Crystal  Space group  Case  Theory  Remark  Result  lab value
LiClO$_{4}$·H$_{2}$O  P1  -  r²SCAN  -  cell volume per atom 10.0 Å³ per atom  -
Cl$_{6}$FeZr  P$\bar{3}$1c  -  r²SCAN+U  the magnetic order is undecided  net magnetic moment μ 0.00 μB per atom  -
Cs$_{3}$I$_{7}$Ni$_{2}$  I4/mmm  -  r²SCAN+U  -  E$_{form}$ -0.99 eV/atom  -
AuHfKTe$_{3}$  P2$_{1}$/m  -  r²SCAN  -  cell volume per atom 30.8 Å³ per atom  -
Ca$_{2}$Li$_{10}$O$_{7}$  P$\bar{3}$m1  -  PBEsol, Reuss's bound at 300 K  -  bulk modulus in the Reuss approximation at 300 K calculated with the PBEsol functional 82 GPa  -
BeSSiZr$_{2}$  P$\bar{6}$m2  -  r²SCAN  -  cell volume per atom 16.2 Å³ per atom  -
Fe$_{5}$Si$_{2}$Ti$_{3}$  P4/mbm  -  r²SCAN  -  E$_{form}$ -0.26 eV/atom  -
Ti4H3  I41/amd  -  r²SCAN  -  net magnetic moment μ 0.00 μB per atom  -
AsKO$_{5}$Tc  P$\bar{1}$  -  r²SCAN  -  E$_{form}$ -1.66 eV/atom  -
BaCoO$_{2}$  C2/c  -  r²SCAN  -  highest magnetic moment on any atom 2.15 μ_B; magnetisation μ$_{0M}$ 0.00 T; energy by which FM order is favored over the best competing order -135 meV per magnetic atom  -
Nb2BS  P63/mmc  -  GGA-PBE  -  net magnetic moment μ 0.00 μB per atom  -
AsF$_{6}$Rb  R$\bar{3}$  -  GGA-PBE  -  E$_{form}$ -2.42 eV/atom  -
AlO$_{4}$P  Cmcm  -  r²SCAN+rVV10  -  theoretical minimum direct band gap 6.27 eV  -
N$_{2}$TiZn  P3m1  compare: structure  DFT-LDA  -  theoretical E$_{g}$ (LDA) 1.00 eV  -
CrLaMnO$_{8}$Sr$_{3}$  Amm2  -  r²SCAN+U  -  net magnetic moment μ 0.00 μB per atom  -
YZn$_{2}$  Imma  -  r²SCAN  -  net magnetic moment μ 0.00 μB per atom  -
Fe2CrO3F3  P-1  -  r²SCAN+U  -  cell volume per atom 11.4 Å³ per atom  -
BaPb$_{2}$Rh$_{3}$  P6/mmm  -  r²SCAN  -  cell volume per atom 22.7 Å³ per atom  -
Cl$_{2}$HoO$_{2}$Sc  Pmma  -  HSE  4f levels left out  theoretical minimum direct band gap 5.86 eV  -
KBO2  I-42d  -  HSE  -  theoretical minimum direct band gap 8.30 eV; ρ 3.41 g cm⁻³; energy above the convex hull of competing phases 258 meV atom⁻¹  KBO2 (R-3c): density = 2.3 g/cm³ (298 K)
Li3Mn2Fe3O8  P1  -  r²SCAN  -  E(lowest collinear) − E(noncollinear) 5.7 meV per magnetic atom; energy gain of noncollinear order at fixed geometry 3.9 meV per magnetic atom; noncoplanar stabilization energy relative to the most stable coplanar or collinear spin configuration 0.0 meV per magnetic atom; energy lowering from the trial's own spin structure to the most stable one found, whether collinear or non-collinear 5.7 meV per magnetic atom; angle between the nearest non-collinear spins 171 °; net magnetic moment per magnetic atom with unconstrained spin directions 0.29 μ_B  -
Au$_{2}$BaSe$_{2}$  C2  -  r²SCAN+rVV10  -  E$_{form}$ -0.92 eV/atom  -
BaB2O3F2  P63cm  -  GGA-PBE  -  ρ 4.50 g cm⁻³; energy above the convex hull of competing phases 19 meV atom⁻¹; cohesive energy 6.19 eV/atom  -
AlBe$_{8}$Mo$_{3}$  R3m  -  r²SCAN  -  modulus of elasticity in shear 126 GPa; Young's modulus of elasticity 307 GPa  -